At the PBEsol on HSE06 geometries level, C on Si's site next to vanadium (V, which isn't a vacancy) on Si's site in 4H-SiC (space group P63mc) (4H polytype, charge -1, spin 1, on the quasi-cubic site of Si and the quasi-cubic site of Si, about C1 symmetry, nucleus: C with 4 C at 1.61 to 1.68 Å, part of the defect, 3.06 Å from the atom with the most spin) shows an isotropic ¹³C hyperfine coupling a of 30.6 MHz, an axial ¹³C hyperfine coupling b (A∥ = a + 2b) of 1.03 MHz and a net spin on the atom (in its Voronoi cell) of 0.023 electrons.
At the PBEsol on HSE06 geometries level, substitutional aluminum paired with substitutional beryllium in diamond (C) (charge +1, spin 1, about C3v symmetry, nucleus: C with 4 C at 1.53 to 1.55 Å, 2.42 Å from the atom with the most spin, mean of 3 alike) shows an isotropic ¹³C hyperfine coupling a of 4.95 MHz, an axial ¹³C hyperfine coupling b (A∥ = a + 2b) of 1.80 MHz and a net spin on the atom (in its Voronoi cell) of 0.025 electrons.